Computed values

With rVV10, we obtain for WMoS2Te2 (P-6m2) (+1.6% biaxial strain in the (0001) plane) a V/N of 22.8 A^3/atom.
With r²SCAN+SOC, we obtain for Ge3 Pd4 Si1 (P2₁/m) (at 12 GPa) a V/N of 14.7 A^3/atom.
Calculations on Ba2 O9 Sr1 Ti3 (P4mm) (-0.8% biaxial strain in the (001) plane) with GGA-PBE yield a hole effective mass m_h* harmonically averaged over directions of 1.526 m_e, a strain energy of 1.311 meV/atom and an average in-plane stress (σ_xx + σ_yy)/2 (tensile > 0) of -1.960 GPa.
With GGA-PBE, we obtain for N3 Nb1 Ta2 (P-6) (-0.75% biaxial strain in the (10-10) plane) (remark: doubtful) a density of electronic states g(E) within roughly 0.2 eV on either side of the Fermi level of 0.107 states/eV per atom.
With GLLB-SC, we obtain for delafossite CuInO₂ (R-3m) a hole effective mass m_h* harmonically averaged over directions of 2.873 m_e.
Calculations on Hg2 P2 Pb1 (P-4m2) with AM05 yield a V/N of 22.6 A^3/atom.
With GGA-PBE, we obtain for Ag1 Cl6 K2 Lu1 (Fm-3m) a theoretical band gap of 3.38 eV.
Calculations on an isolated sheet of Mo2 S3 Se1 (+1.6% biaxial strain in its plane) with Stillinger-Weber (force field) yield a strain energy of 5.756 meV/atom and a mean normal membrane stress (tension positive) of 1.907 N/m.
Calculations on anatase HfO₂ (I4₁/amd) with BLYP yield a theoretical band gap of 4.26 eV. When HfO2 (phase not stated) is measured, the band gap is 6.0 eV (gate oxide).
Calculations on Ba1 O6 Sn1 Sr1 Zr1 (F-43m) with LAK yield a V/N of 14.4 A^3/atom.
With WC, we obtain for Cl6 Pb1 Sn1 Zn1 (P312) (on the lattice of CdSnPbCl6) a theoretical direct band gap of 1.640 eV.
With PET-OMat-S+D3(BJ) (machine-learned potential), we obtain for Hf3 O8 Zr1 (C222) (+2% biaxial strain in the (010) plane) a strain energy of 10.21 meV/atom and an average in-plane stress (σ_xx + σ_yy)/2 (tensile > 0) of 5.783 GPa.
With GGA-PBE, we obtain for As2 Ga2 In1 P1 (P3m1) an E_f of -0.29 eV atom⁻¹.
With GGA-PBE, we obtain for Bi1 Br6 Cs2 Tl1 (Fm-3m) a V/N of 44.2 A^3/atom.
Calculations on 6H-SiC (started as P63mc) with GGA-PBEsol yield a calculated density of 3.228 g/cc, an average distance from each atom to its closest neighbor of 1.884 angstrom, an a of 3.077 angstrom, a unit-cell parameter c of 15.10 angstrom and a minimum distance from Si to any other atom of 1.883 angstrom. Experimentally, it has a density of 3210 kg/m³ (6H, 300 K) and a = 3.08, c = 15.1 Å (6H, 300 K).
Calculations on Ca1 O6 Sn2 Sr1 (Fm-3m) with rigid-ion Morse (force field) yield an incompressibility of 157 GPa.
With HSE06@PBE, we obtain for Al1 In1 N2 (R3m) (+1% biaxial strain in the (0001) plane) a theoretical band gap of 1.91 eV. In experiments on Al0.5In0.5N (alloy, wurtzite, P63mc), the optical gap is 2.56 eV (film, sputtered on sapphire, degenerate n-type 10^20-10^21 cm-3, Burstein-Moss shifted).
Calculations on Ca2MgNiO6 (P4/mmm) with GGA-PBEsol yield a calculated density of 3.937 g/cc, an average distance from each atom to its closest neighbor of 2.006 angstrom, an a of 3.831 angstrom, a unit-cell parameter c of 7.447 angstrom and an avg. NN distance at the Mg site (6 neighbors) of 1.939 angstrom.
With MACE-MPA-0 (machine-learned potential), we obtain for Ge2 Se3 Sn1 (C2/m) (+2.25% biaxial strain in the (010) plane) a strain energy of 6.901 meV/atom and an average in-plane stress (σ_xx + σ_yy)/2 (tensile > 0) of 1.867 GPa.
With GGA-PBE, we obtain for a sheet of SnMgO2 (-1.5% uniaxial strain along a shortest lattice vector) (remark: doubtful) a CBM depth below vacuum of 1.24 eV.
Calculations on S (P3₂21) (+3% uniaxial strain along [1-100]) with HSE06 hybrid DFT yield a theoretical band gap of 2.79 eV. Experiment gives unstrained S (native sulfur, Fddd) a band gap of 2.6 eV (approximate).
With GGA-PBE, we obtain for C7 Si5 (P3m1) a density of electronic states g(E) within roughly 0.4 eV on either side of the Fermi level of 0.178 states/eV per atom.
With PET-OMat-S (machine-learned potential), we obtain for Fe3 Sn2 V3 (P-6m2) (+1.5% uniaxial strain along [0001]) a V/N of 14.8 A^3/atom.
Calculations on YFe3 (R-3m) (+0.8% biaxial strain in the (0001) plane) with GGA-PBE yield a V/N of 15.3 A^3/atom.